{"compound": "SrIn1.5Y0.5O4", "space_group": "Pnma, #62", "system": "randomly substituted solid solution", "method": "DFT-HSE06", "calculated band gap Eg [eV]": 3.94}
{"compound": "Ga2Te5", "space_group": "Cmc21", "method": "r2SCAN+rVV10 with HSE06 band edges", "n-type doping limit (E_CBM − EF) [eV]": 0.20}
{"compound": "Sr4Mn3Ge3O15", "space_group": "P63/m", "method": "DFT-r2SCAN", "ΔEf [eV per atom]": -2.46}
{"compound": "GeSb2Se4", "space_group": "R-3m, #166", "system": "(0001)-oriented surface, outermost layer Se, subsurface Sb", "method": "r2SCAN+rVV10", "E_surf [J m-2]": 0.16}